Computed values

Compound; Space group; Theory; Remark; Result
ordered LaSe1.75S0.25; #1; DFT-HSE06; -; "calculated minimum direct energy gap 1.29 eV; calculated band gap including spin-orbit coupling 0.54 eV"
CsTmCoS3; #63; DFT-HSE06; 4f levels left out; calculated minimum direct energy gap 2.54 eV
Mg2TiTa2N6; #12; DFT-HSE06; -; "calculated minimum direct energy gap 2.23 eV; calculated band gap including spin-orbit coupling 1.65 eV; calculated direct gap E_g,dir with spin-orbit coupling included 2.24 eV"
YO(NO3); Pcca; DFT-HSE06; -; "calculated minimum direct energy gap 4.58 eV; calculated band gap including spin-orbit coupling 4.53 eV"
NaLi2ScBr6; #5; DFT-HSE06; -; "calculated minimum direct energy gap 4.67 eV; calculated band gap including spin-orbit coupling 4.41 eV; calculated direct gap E_g,dir with spin-orbit coupling included 4.55 eV"
PoBr; #12; DFT-HSE06; -; "calculated minimum direct energy gap 1.14 eV; calculated band gap including spin-orbit coupling 0.67 eV; calculated direct gap E_g,dir with spin-orbit coupling included 0.67 eV"
Mg3Ta2O8; Cmce; DFT-HSE06; -; "calculated minimum direct energy gap 6.30 eV; calculated band gap including spin-orbit coupling 6.30 eV; calculated direct gap E_g,dir with spin-orbit coupling included 6.30 eV"
(H3O)CF3SO3; #14; DFT-HSE06; -; "calculated minimum direct energy gap 8.61 eV; calculated band gap including spin-orbit coupling 8.61 eV"
Pb3O2Br2; #62; DFT-HSE06; -; "calculated minimum direct energy gap 3.24 eV; calculated band gap including spin-orbit coupling 2.96 eV; calculated direct gap E_g,dir with spin-orbit coupling included 3.03 eV"
Sr2GdCu2IrO8; #123; DFT-HSE06; -; calculated minimum direct energy gap 0.83 eV
SrAcVO4; I4mm; DFT-HSE06; -; "calculated minimum direct energy gap 2.07 eV; calculated band gap including spin-orbit coupling 2.07 eV"
C13H18BrNO2S; #2; DFT-HSE06; -; "calculated minimum direct energy gap 5.05 eV; calculated band gap including spin-orbit coupling 5.00 eV"
CaPdF6; #166; DFT-HSE06; -; "calculated minimum direct energy gap 4.29 eV; calculated band gap including spin-orbit coupling 4.14 eV"
KPdH2Cl8; #2; r2SCAN+rVV10; -; calculated minimum direct energy gap 0.97 eV
Li3Ni2CoO6; C2/m; r2SCAN+U; -; calculated minimum direct energy gap 0.55 eV
C8H5F; P21/c; DFT-HSE06; -; "calculated minimum direct energy gap 4.59 eV; calculated band gap including spin-orbit coupling 4.51 eV"
Rb2CeAc2O6; C2/m; DFT-r2SCAN; -; "calculated minimum direct energy gap 2.57 eV; calculated band gap including spin-orbit coupling 2.32 eV"
KBeP; #12; DFT-HSE06; -; "calculated minimum direct energy gap 2.82 eV; calculated band gap including spin-orbit coupling 2.76 eV"
RbLiB2Br8; R-3; DFT-HSE06; -; "calculated minimum direct energy gap 5.99 eV; calculated band gap including spin-orbit coupling 5.84 eV; calculated direct gap E_g,dir with spin-orbit coupling included 5.94 eV"
MnSi(BO3)2; #148; DFT-HSE06; -; calculated minimum direct energy gap 6.31 eV
RbRa2IrO6; #14; DFT-HSE06; -; calculated minimum direct energy gap 1.15 eV
TlCu2TaS4; #40; DFT-HSE06; -; "calculated minimum direct energy gap 2.78 eV; calculated band gap including spin-orbit coupling 2.46 eV; calculated direct gap E_g,dir with spin-orbit coupling included 2.48 eV"
Mg2CrF6; P42/mnm; DFT-HSE06; -; calculated minimum direct energy gap 3.72 eV
BiMgO3; #146; DFT-HSE06; -; "calculated minimum direct energy gap 2.63 eV; calculated band gap including spin-orbit coupling 1.98 eV; calculated direct gap E_g,dir with spin-orbit coupling included 2.62 eV"
C5H3NI2; #42; DFT-HSE06; -; "calculated minimum direct energy gap 4.38 eV; calculated band gap including spin-orbit coupling 3.84 eV; calculated direct gap E_g,dir with spin-orbit coupling included 4.33 eV"
AgBiMnCl6; P-31c; DFT-HSE06; -; "calculated minimum direct energy gap 4.09 eV; calculated band gap including spin-orbit coupling 3.28 eV"
Na3Sc2SbTe6; #12; DFT-HSE06; -; "calculated minimum direct energy gap 2.23 eV; calculated band gap including spin-orbit coupling 1.88 eV; calculated direct gap E_g,dir with spin-orbit coupling included 2.06 eV"
SmPN3; #15; DFT-HSE06; 4f levels left out; calculated minimum direct energy gap 2.43 eV
CrV(PO4)2F2; P-1; DFT-HSE06; -; calculated minimum direct energy gap 1.75 eV
CsZnPO4; Pnma; DFT-HSE06; -; "calculated minimum direct energy gap 5.98 eV; calculated band gap including spin-orbit coupling 5.98 eV"
K3LaEr2S6; #12; DFT-HSE06; 4f levels left out; calculated minimum direct energy gap 3.68 eV
Na5Eu4Si4O16F; #82; DFT-HSE06; -; calculated minimum direct energy gap 3.52 eV